Simulation summary

PBEsol+DMFT run on Ni2Ca3O6 in R-3c finished: maximum dynamically screened moment of a d shell in the paramagnetic state = 1.876 Bohr magnetons, instantaneous d-shell moment (maximum over sites) = 1.915 Bohr magnetons
PET-OMAD-S (machine-learned potential) run on ZnBeCdMgS4 in I-4 (remark: without LO-TO splitting) finished: maximum zone-center phonon frequency (no LO-TO splitting) = 502 1/cm
BEEF-vdW run on CdSiAsN in I212121 finished: heat of formation = -0.15 eV per atom
r2SCAN+rVV10 run on MnS6F2 in C2/m, magnetic moments reversed on every other (001) plane finished: volume per atom = 18.4 Å³ per atom
DFT (PBEsol) run on ZnMg2O3 in I4/mmm, +1% biaxial strain in (100), no Poisson relaxation finished: mean nearest-neighbor separation = 2.124 angstrom, shortest Mg nearest-neighbour distance = 2.119 angstrom, longest Mg bond length in the first coordination shell = 2.131 angstrom
PBEsol+SOC run on CoNi4Al5 in P3m1, at 8 GPa finished: net magnetic moment μ = 0.10 μB per atom
WC run on K2NiF4-type Ca2GeO4, +0.75% (100) biaxial strain finished: direction-averaged hole mass m_h (harmonic mean) = 1.250 m₀
SevenNet-l3i5 (machine-learned potential) run on Mg2YPO6 in R3 finished: volume per atom = 10.6 Å³ per atom